AsS2 (P6_3/mmc, No. 194)
functional: DFT-LDA
remark: doubtful: it includes the strain energy of another functional's geometry
formation energy: 0.14 eV per atom

Si (C2/m, No. 12), +3.6% biaxial strain parallel to (010)
functional: PET-MAD-S 1.6 (machine-learned potential)
lowest optical phonon at the zone centre (negative if imaginary): 127.6 cm⁻¹

Ga2Al2Co2Mn (F222, No. 22)
functional: PET-OMat-S (machine-learned potential)
volume: 13.4 Å³ per atom

BiCoRh2 (I4/mmm, No. 139)
functional: hybrid DFT (HSE06)
remark: doubtful: it relaxed to a cell whose proportions differ from the given one's by over 8%
net magnetic moment: 0.67 μB per atom